Simulation summary

CaAlSiO4F [C2/c], at 600 K; DFT-r2SCAN; phonon frequency below which 50% of the heat is carried for a grain size of 100 nm 156 cm^-1; phonon frequency below which 90% of the heat is carried for a grain size of 100 nm 469 cm^-1
beta-zirconium nitride iodide, T = 600 K; r2SCAN+rVV10; phonon frequency below which 50% of the heat is carried for a grain size of 100 nm 74 cm^-1; phonon frequency below which 90% of the heat is carried for a grain size of 100 nm 164 cm^-1
Bi2OS2 [C2/m], at 300 K; r2SCAN+rVV10; phonon frequency below which 50% of the heat is carried for a grain size of 100 nm 46 cm^-1; phonon frequency below which 90% of the heat is carried for a grain size of 100 nm 375 cm^-1
S3ScU [Cmcm], T = 600 K; DFT-r2SCAN; phonon frequency below which 50% of the heat is carried for a grain size of 100 nm 79 cm^-1; phonon frequency below which 90% of the heat is carried for a grain size of 100 nm 215 cm^-1